{"formula": "InB5P4As2", "sg": "P3m1, No. 156", "xc": "PET-OMat-S (machine-learned potential)", "remark": "doubtful: the cell is unstable against strain in DFT", "Hill-averaged shear modulus GH [GPa]": 31.28, "E_Hill [GPa]": 83.36, "C11 [GPa]": 247.4, "C12 [GPa]": 51.78, "C13 [GPa]": 18.50, "C33 [GPa]": 125.2}
{"formula": "InGeTe", "sg": "R-3m", "xc": "rVV10", "Hill-averaged shear modulus GH [GPa]": 15.68, "E_Hill [GPa]": 39.75, "C11 [GPa]": 59.88, "C12 [GPa]": 17.77, "C13 [GPa]": 14.54, "C33 [GPa]": 45.94}
{"formula": "YScSbAsO8", "sg": "I-4m2", "xc": "DFT (PBEsol)", "Hill-averaged shear modulus GH [GPa]": 56.54, "E_Hill [GPa]": 150.2, "C11 [GPa]": 238.6, "C12 [GPa]": 71.68, "C13 [GPa]": 103.3, "C33 [GPa]": 288.0}
{"formula": "yttrium(III) selenide", "sg": "C2/m, No. 12", "xc": "PET-OMat-S (machine-learned potential)", "Hill-averaged shear modulus GH [GPa]": 26.45, "E_Hill [GPa]": 65.09, "ν_VRH": 0.231, "longitudinal sound speed in the polycrystalline material [km s⁻¹]": 3.997, "transverse sound velocity vt of the polycrystalline aggregate [km s⁻¹]": 2.365, "Debye temperature derived from elastic moduli [K]": 253.5}
{"formula": "ordered In0.2Ga0.4Al0.4Sb", "sg": "Imm2, No. 44", "xc": "PET-OMAD-S (machine-learned potential)", "Hill-averaged shear modulus GH [GPa]": 24.95, "E_Hill [GPa]": 63.74, "ν_VRH": 0.277, "hardness (Vickers, empirical estimate) [GPa]": 3.768, "longitudinal sound speed in the polycrystalline material [km s⁻¹]": 3.986, "transverse sound velocity vt of the polycrystalline aggregate [km s⁻¹]": 2.212}
{"formula": "BeHg4SSe4", "sg": "R3m", "xc": "MACE-MPA-0 (machine-learned potential)", "Hill-averaged shear modulus GH [GPa]": 13.35, "E_Hill [GPa]": 36.61, "C11 [GPa]": 62.19, "C12 [GPa]": 37.47, "C13 [GPa]": 33.26, "C33 [GPa]": 98.16}
{"formula": "Rb2K3NaO2Te", "sg": "Pmm2, No. 25", "xc": "DFT (PBEsol)", "Hill-averaged shear modulus GH [GPa]": 8.46, "E_Hill [GPa]": 22.25, "ν_VRH": 0.315, "longitudinal sound speed in the polycrystalline material [km s⁻¹]": 3.412, "transverse sound velocity vt of the polycrystalline aggregate [km s⁻¹]": 1.772}
{"formula": "ordered Ti0.5Zr0.5Zn", "sg": "P4/mmm, No. 123", "xc": "hybrid DFT (HSE06)", "Hill-averaged shear modulus GH [GPa]": 57.97, "E_Hill [GPa]": 148.9, "C11 [GPa]": 149.0, "C12 [GPa]": 97.68, "C13 [GPa]": 96.38, "C33 [GPa]": 156.9}
{"formula": "ordered Mo0.5W0.5Pt5", "sg": "C2/m, No. 12", "xc": "PET-OMAD-S (machine-learned potential)", "Hill-averaged shear modulus GH [GPa]": 94.05, "E_Hill [GPa]": 252.4, "highest zone-center phonon frequency of the computed cell [cm^-1]": 199.8, "enthalpy of mixing ΔH_mix from the Cmmm end members WPt5 and MoPt5 [meV/atom]": -0.022, "ν_VRH": 0.342, "longitudinal sound speed in the polycrystalline material [km s⁻¹]": 4.362}
{"formula": "Y3CuIn2Al3", "sg": "P-62m", "xc": "PET-OMAD-S (machine-learned potential)", "Hill-averaged shear modulus GH [GPa]": 42.62, "E_Hill [GPa]": 107.1, "C11 [GPa]": 113.6, "C12 [GPa]": 49.62, "C13 [GPa]": 54.72, "C33 [GPa]": 115.3}
{"formula": "yttrium niobate", "sg": "P2/c, No. 13", "xc": "SevenNet-l3i5+D3(BJ) (machine-learned potential)", "Hill-averaged shear modulus GH [GPa]": 61.62, "E_Hill [GPa]": 162.4, "highest zone-center phonon frequency of the computed cell [cm^-1]": 781.1, "ν_VRH": 0.318, "longitudinal sound speed in the polycrystalline material [km s⁻¹]": 6.487, "transverse sound velocity vt of the polycrystalline aggregate [km s⁻¹]": 3.352}
{"formula": "HfSiC2", "sg": "P3m1, No. 156", "xc": "PET-OMAD-S+D3(BJ) (machine-learned potential)", "Hill-averaged shear modulus GH [GPa]": 58.10, "E_Hill [GPa]": 157.1, "C11 [GPa]": 289.2, "C12 [GPa]": 117.8, "C13 [GPa]": 133.6, "C33 [GPa]": 246.7}
{"formula": "BAl3P3Sb", "sg": "P3m1, No. 156", "xc": "MACE-MPA-0 (machine-learned potential)", "Hill-averaged shear modulus GH [GPa]": 23.28, "E_Hill [GPa]": 63.60, "C11 [GPa]": 98.71, "C12 [GPa]": 59.50, "C13 [GPa]": 66.38, "C33 [GPa]": 148.3}
{"formula": "KInMo2O8", "sg": "P-3m1, No. 164", "xc": "SevenNet-0 (machine-learned potential)", "Hill-averaged shear modulus GH [GPa]": 11.53, "E_Hill [GPa]": 30.33, "C11 [GPa]": 65.63, "C12 [GPa]": 35.50, "C13 [GPa]": 12.82, "C33 [GPa]": 27.76}
{"formula": "In3BP3As", "sg": "Amm2, No. 38", "xc": "PET-MAD-S 1.6 (machine-learned potential)", "Hill-averaged shear modulus GH [GPa]": 36.90, "E_Hill [GPa]": 94.60, "ν_VRH": 0.282, "hardness (Vickers, empirical estimate) [GPa]": 5.572, "longitudinal sound speed in the polycrystalline material [km s⁻¹]": 5.002, "transverse sound velocity vt of the polycrystalline aggregate [km s⁻¹]": 2.757}
{"formula": "Zr2GaP", "sg": "R-3m, No. 166", "xc": "PET-MAD-S 1.6 (machine-learned potential)", "Hill-averaged shear modulus GH [GPa]": 40.58, "E_Hill [GPa]": 108.7, "C11 [GPa]": 176.8, "C12 [GPa]": 71.90, "C13 [GPa]": 105.0, "C33 [GPa]": 113.9}
{"formula": "ordered YHf0.75Zr0.25Bi", "sg": "C2/m, No. 12", "xc": "PET-OMat-S (machine-learned potential)", "Hill-averaged shear modulus GH [GPa]": 35.13, "E_Hill [GPa]": 91.36, "ν_VRH": 0.300, "longitudinal sound speed in the polycrystalline material [km s⁻¹]": 3.598, "transverse sound velocity vt of the polycrystalline aggregate [km s⁻¹]": 1.921, "Debye temperature derived from elastic moduli [K]": 214.5}
{"formula": "Eu3Bi2", "sg": "P-3m1", "xc": "hybrid DFT (HSE06)", "Hill-averaged shear modulus GH [GPa]": 13.91, "E_Hill [GPa]": 35.94, "C11 [GPa]": 51.92, "C12 [GPa]": 24.18, "C13 [GPa]": 21.74, "C33 [GPa]": 30.94}
{"formula": "CsRbKBi", "sg": "F-43m", "xc": "PET-MAD-S 1.6+D3(BJ) (machine-learned potential)", "Hill-averaged shear modulus GH [GPa]": 8.25, "E_Hill [GPa]": 20.57, "C11 [GPa]": 19.61, "C12 [GPa]": 10.55, "C44 [GPa]": 12.30, "ν_VRH": 0.247}
{"formula": "In2GaAl3N6", "sg": "P31m, No. 157", "xc": "SevenNet-l3i5 (machine-learned potential)", "Hill-averaged shear modulus GH [GPa]": 79.73, "E_Hill [GPa]": 205.3, "C11 [GPa]": 275.4, "C12 [GPa]": 119.2, "C13 [GPa]": 89.75, "C33 [GPa]": 302.7}
{"formula": "ordered K0.25Rb0.75ClF", "sg": "Amm2, No. 38", "xc": "SevenNet-l3i5 (machine-learned potential)", "Hill-averaged shear modulus GH [GPa]": 6.61, "E_Hill [GPa]": 17.53, "highest zone-center phonon frequency of the computed cell [cm^-1]": 398.1, "enthalpy of mixing ΔH_mix from the I4/mmm end members RbClF and KClF [meV/atom]": 2.683, "ν_VRH": 0.325, "longitudinal sound speed in the polycrystalline material [km s⁻¹]": 3.035}
{"formula": "PdPt5Ag2", "sg": "P2/m, No. 10", "xc": "EAM (force field)", "Hill-averaged shear modulus GH [GPa]": 55.35, "E_Hill [GPa]": 152.4, "highest zone-center phonon frequency of the computed cell [cm^-1]": 221.6, "enthalpy of mixing ΔH_mix from the R-3m end members Pt3Ag and Pd3Ag [meV/atom]": 24.25, "ν_VRH": 0.376, "longitudinal sound speed in the polycrystalline material [km s⁻¹]": 3.966}
{"formula": "MgAl2GeO6", "sg": "R3, No. 146", "xc": "SevenNet-l3i5 (machine-learned potential)", "Hill-averaged shear modulus GH [GPa]": 114.7, "E_Hill [GPa]": 288.0, "C11 [GPa]": 370.6, "C12 [GPa]": 137.4, "C13 [GPa]": 96.73, "C33 [GPa]": 364.9}
{"formula": "AcLuS3", "sg": "Cmcm, No. 63", "xc": "MACE-MPA-0 (machine-learned potential)", "Hill-averaged shear modulus GH [GPa]": 35.36, "E_Hill [GPa]": 91.31, "ν_VRH": 0.291, "longitudinal sound speed in the polycrystalline material [km s⁻¹]": 4.228, "transverse sound velocity vt of the polycrystalline aggregate [km s⁻¹]": 2.295, "Debye temperature derived from elastic moduli [K]": 262.0}
{"formula": "VNbN2", "sg": "Pmm2, No. 25", "xc": "PET-MAD-S 1.6 (machine-learned potential)", "Hill-averaged shear modulus GH [GPa]": 224.0, "E_Hill [GPa]": 527.5, "ν_VRH": 0.177, "longitudinal sound speed in the polycrystalline material [km s⁻¹]": 8.847, "transverse sound velocity vt of the polycrystalline aggregate [km s⁻¹]": 5.540, "Debye temperature derived from elastic moduli [K]": 849.6}
{"formula": "ordered InP0.75Sb0.25", "sg": "Amm2, No. 38", "xc": "DFT (LDA)", "Hill-averaged shear modulus GH [GPa]": 29.29, "E_Hill [GPa]": 75.95, "ν_VRH": 0.297, "hardness (Vickers, empirical estimate) [GPa]": 4.422, "longitudinal sound speed in the polycrystalline material [km s⁻¹]": 4.422, "transverse sound velocity vt of the polycrystalline aggregate [km s⁻¹]": 2.377}
{"formula": "GaIn4N5", "sg": "I-4m2", "xc": "PET-MAD-S 1.6 (machine-learned potential)", "Hill-averaged shear modulus GH [GPa]": 61.46, "E_Hill [GPa]": 161.7, "C11 [GPa]": 250.8, "C12 [GPa]": 60.92, "C13 [GPa]": 124.1, "C33 [GPa]": 196.3}
{"formula": "Mg2AgInS4", "sg": "Cm, No. 8", "xc": "PET-OMAD-S (machine-learned potential)", "Hill-averaged shear modulus GH [GPa]": 15.39, "E_Hill [GPa]": 42.16, "ν_VRH": 0.369, "longitudinal sound speed in the polycrystalline material [km s⁻¹]": 4.553, "transverse sound velocity vt of the polycrystalline aggregate [km s⁻¹]": 2.071, "Debye temperature derived from elastic moduli [K]": 244.0}
{"formula": "ZnAl2HfN4", "sg": "I-42m", "xc": "BEEF-vdW", "Hill-averaged shear modulus GH [GPa]": 75.27, "E_Hill [GPa]": 196.2, "C11 [GPa]": 217.7, "C12 [GPa]": 133.8, "C13 [GPa]": 135.8}
{"formula": "MgTaRuIr", "sg": "F-43m, No. 216", "xc": "PET-OMAD-S (machine-learned potential)", "Hill-averaged shear modulus GH [GPa]": 112.1, "E_Hill [GPa]": 287.2, "C11 [GPa]": 343.2, "C12 [GPa]": 156.9, "C44 [GPa]": 126.8, "ν_VRH": 0.281}
{"formula": "BaScAgTe3", "sg": "Cmcm, No. 63", "xc": "DFT (PBEsol)", "Hill-averaged shear modulus GH [GPa]": 22.55, "E_Hill [GPa]": 57.49, "highest zone-center phonon frequency of the computed cell [cm^-1]": 201.9, "ν_VRH": 0.275, "longitudinal sound speed in the polycrystalline material [km s⁻¹]": 3.377, "transverse sound velocity vt of the polycrystalline aggregate [km s⁻¹]": 1.882}
{"formula": "InGaTlSb3", "sg": "Cc, No. 9", "xc": "DFT (PBEsol)", "Hill-averaged shear modulus GH [GPa]": 19.67, "E_Hill [GPa]": 51.15, "ν_VRH": 0.300, "longitudinal sound speed in the polycrystalline material [km s⁻¹]": 3.306, "transverse sound velocity vt of the polycrystalline aggregate [km s⁻¹]": 1.767, "Debye temperature derived from elastic moduli [K]": 182.9}